thermal ALD of TiN on N/Ti-terminated TiN(100) from Ti(N(CH3)2)3Cp, then (CH3)3CNH2 (doses: 10 Pa for 2 s then 100 Pa for 10 s, with 5 s purges) was studied in a mean-field microkinetic model on r²SCAN+rVV10//rev-vdW-DF2 (worse than guessing on published processes) (remark: this model missed its lab check; the model lacks some of a nitride's states, so a lack of growth may be false; growth from the precursor alone may be false; the model has no sink for the precursor's carbon, so any that stays limits growth; no growth of TiN, with solid C favoured; that may be false, as this functional puts deposition too far uphill), where its net N gain per ALD cycle at a substrate temperature of 200 °C equals 0.00 atoms/nm², its net Ti gain per ALD cycle at a substrate temperature of 200 °C equals 0.00 atoms/nm², its net N gain per ALD cycle at a substrate temperature of 300 °C equals 0.0056 atoms/nm² and its net Ti gain per ALD cycle at a substrate temperature of 300 °C equals 0.0056 atoms/nm².